According to PW6B95-D3(BJ)//ωB97X-D3(BJ), the product complex of the gas-phase protolysis W((CH3)3CN)2(N(CH3)2)2 + HI → W((CH3)3CN)2(N(CH3)2)I + HN(CH3)2 (2S+1 = 1) (remark: not checked against measurements) has an enthalpy at 298 K with respect to the infinitely separated reactants of -134.3 kJ/mol. According to LAK on r2SCAN geometries, an In atom (bonded to 5 O and 1 H; to 5 O without the defect; 1.82 Å from the defect) at interstitial H (charge -1; as H on metal; nearest metals Zn at 1.7 Å, In at 1.8 Å, Ga at 2.8 Å, Ga at 2.9 Å and Ga at 3.4 Å) in amorphous In-Ga-Zn oxide (In:Ga:Zn = 1:4:1) (remark: such values missed their lab check, which had only other elements; a learned potential made the glass; usually not the lowest form at this charge) has a C_Q(¹¹⁵In) of -144 MHz.